Crystal & Space group & Functional & Result \\
\hline
CrV3O8 & Cm & r2SCAN+U & 3d orbital population per Cr atom (occupied states) 4.0; occupied Cr 3d band center relative to the valence band maximum -3.47 eV; 3d orbital population per V atom (occupied states) 2.9; occupied V 3d band center relative to the valence band maximum -4.67 eV; 2p orbital population per O atom (occupied states) 4.8; occupied O 2p band center relative to the valence band maximum -4.74 eV \\
SrMg11Au & C2/m & r²SCAN & 5d orbital population per Au atom (occupied states) 9.8; occupied Au 5d band center relative to the Fermi level -4.96 eV \\
cubic BaZn$_{3}$As$_{3}$ & Pm-3n & r²SCAN & 5p orbital population per Ba atom (occupied states) 6.0; occupied Ba 5p band center relative to the Fermi level -14.61 eV; 3d orbital population per Zn atom (occupied states) 10; occupied Zn 3d band center relative to the Fermi level -7.41 eV; 4s orbital population per As atom (occupied states) 1.8; occupied As 4s band center relative to the Fermi level -10.95 eV \\
rhombohedral AuGeP & R3m & r²SCAN & 5d orbital population per Au atom (occupied states) 9.7; occupied Au 5d band center relative to the valence band maximum -2.94 eV; 4s orbital population per Ge atom (occupied states) 1.4; occupied Ge 4s band center relative to the valence band maximum -8.41 eV; 4p orbital population per Ge atom (occupied states) 2.6; occupied Ge 4p band center relative to the valence band maximum -3.57 eV \\
C21H14N2O3 & P-1 & r2SCAN+rVV10 & 2p orbital population per C atom (occupied states) 2.6; occupied C 2p band center relative to the valence band maximum -5.74 eV; 1s orbital population per H atom (occupied states) 0.7; occupied H 1s band center relative to the valence band maximum -6.46 eV; 2p orbital population per O atom (occupied states) 4.3; occupied O 2p band center relative to the valence band maximum -4.64 eV \\
trigonal YInTeO$_{6}$ & P-31c & r²SCAN & 4d orbital population per Y atom (occupied states) 1.0; occupied Y 4d band center relative to the valence band maximum -2.65 eV; 5s orbital population per In atom (occupied states) 0.5; occupied In 5s band center relative to the valence band maximum -4.65 eV; 5p orbital population per In atom (occupied states) 0.7; occupied In 5p band center relative to the valence band maximum -2.99 eV \\
tetragonal Dy$_{5}$Tl$_{3}$ & I4/mcm & r²SCAN & 5d orbital population per Dy atom (occupied states) 1.9; occupied Dy 5d band center relative to the Fermi level -1.59 eV; 6s orbital population per Tl atom (occupied states) 1.3; occupied Tl 6s band center relative to the Fermi level -6.99 eV; 6p orbital population per Tl atom (occupied states) 2.6; occupied Tl 6p band center relative to the Fermi level -1.67 eV \\
orthorhombic Nb$_{12}$Bi$_{3}$Sb & Pmmm & r²SCAN & 5s orbital population per Sb atom (occupied states) 1.3; occupied Sb 5s band center relative to the Fermi level -10.65 eV; 5p orbital population per Sb atom (occupied states) 3.3; occupied Sb 5p band center relative to the Fermi level -4.24 eV \\
hexagonal LaZnSn & P-6m2 & r²SCAN & 5d orbital population per La atom (occupied states) 2.3; occupied La 5d band center relative to the Fermi level -1.96 eV; 4f orbital population per La atom (occupied states) 0.1; occupied La 4f band center relative to the Fermi level -1.57 eV; 3d orbital population per Zn atom (occupied states) 9.9; occupied Zn 3d band center relative to the Fermi level -7.54 eV \\
orthorhombic SiP2 & Pnma & r2SCAN+rVV10 & 3p orbital population per Si atom (occupied states) 2.5; 3p orbital population per P atom (occupied states) 3.5; occupied P 3p band center relative to the valence band maximum -3.25 eV \\
La2CoAl8 & P4/mmm & r²SCAN & 3p orbital population per Al atom (occupied states) 2.0; occupied Al 3p band center relative to the Fermi level -2.99 eV \\
monoclinic KHIBr & Pm & r2SCAN+rVV10 & 4p orbital population per Br atom (occupied states) 5.4; occupied Br 4p band center relative to the valence band maximum -2.17 eV \\
hexagonal ScPd$_{2}$Ga & P6$_{3}$/mmc & r²SCAN & 4p orbital population per Ga atom (occupied states) 2.3; occupied Ga 4p band center relative to the Fermi level -3.12 eV \\
tetragonal VPt$_{9}$Al$_{2}$ & P4/mmm & r²SCAN & 3d orbital population per V atom (occupied states) 3.7; occupied V 3d band center relative to the Fermi level -2.37 eV; 5d orbital population per Pt atom (occupied states) 8.9; occupied Pt 5d band center relative to the Fermi level -3.76 eV; 3p orbital population per Al atom (occupied states) 2.1; occupied Al 3p band center relative to the Fermi level -5.12 eV \\
C3H6K2N10O4 & P-1 & r2SCAN+rVV10 & 3p orbital population per K atom (occupied states) 6.0; occupied K 3p band center relative to the valence band maximum -11.83 eV; 2p orbital population per C atom (occupied states) 2.2; occupied C 2p band center relative to the valence band maximum -6.14 eV; 2p orbital population per O atom (occupied states) 5.0; occupied O 2p band center relative to the valence band maximum -4.00 eV \\
CsBeMnSe3 & Cmcm & r2SCAN+rVV10 & 5p orbital population per Cs atom (occupied states) 6.0; occupied Cs 5p band center relative to the Fermi level -8.96 eV; 3d orbital population per Mn atom (occupied states) 5.3; occupied Mn 3d band center relative to the Fermi level -3.50 eV; 4p orbital population per Se atom (occupied states) 4.7; occupied Se 4p band center relative to the Fermi level -2.86 eV \\